With r2SCAN+rVV10, we obtain for CuFe2Au2F14 (space group P-1) a net spin moment of 0.00 μB per atom.
Calculations on Y₂CoTi₂N₅ (space group R-3m, no. 166) with DFT-r2SCAN (remark: the magnetic order is undecided) yield a net spin moment of 0.20 μB per atom.
Calculations on Ag₃RuCl₆ (space group C2, no. 5) with r2SCAN+rVV10 yield a net spin moment of 0.00 μB per atom.
Calculations on FrFe₂Cl₇ (space group Pnma, no. 62) with r2SCAN+U yield a net spin moment of 0.00 μB per atom.
With DFT-r2SCAN, we obtain for Mo₉Ge (space group C2/m, no. 12) a net spin moment of 0.00 μB per atom.
With r2SCAN+U+rVV10, we obtain for Mg2MnSnO6 (space group R3) (remark: the magnetic order is undecided) a net spin moment of 0.00 μB per atom.
Calculations on In2MoO6 (space group P42/mnm) with DFT-r2SCAN yield a net spin moment of 0.00 μB per atom.
Calculations on K₁₆LiCaV₈Mn₆H₄₈ (space group Fm-3m, no. 225) with r2SCAN+rVV10 yield a net spin moment of 0.51 μB per atom.